{"formula": "MoCrBe4", "sg": "P-3m1", "xc": "r2SCAN", "largest atomic moment [μB]": 2.58, "magnetisation [T]": 0.00, "size of the spin polarisation at Fermi level [%]": 0.00, "lead of parallel spins over the best other order [meV per magnetic atom]": -325}
{"formula": "LiEr3In4", "sg": "P4/mmm, #123", "xc": "r2SCAN+rVV10", "remark": "4f moments left out; the magnetic order is undecided", "largest atomic moment [μB]": 0.19, "magnetisation [T]": 0.02, "size of the spin polarisation at Fermi level [%]": 17, "lead of parallel spins over the best other order [meV per magnetic atom]": -4}
{"formula": "HfMn6GaGe5", "sg": "P-6m2", "xc": "r2SCAN", "largest atomic moment [μB]": 2.44, "magnetisation [T]": 0.00, "size of the spin polarisation at Fermi level [%]": 0.00, "lead of parallel spins over the best other order [meV per magnetic atom]": -9}
{"formula": "Y2Sc3Rh2", "sg": "C2/m", "xc": "r2SCAN", "remark": "the magnetic order is undecided", "largest atomic moment [μB]": 0.09, "magnetisation [T]": 0.06, "size of the spin polarisation at Fermi level [%]": 25}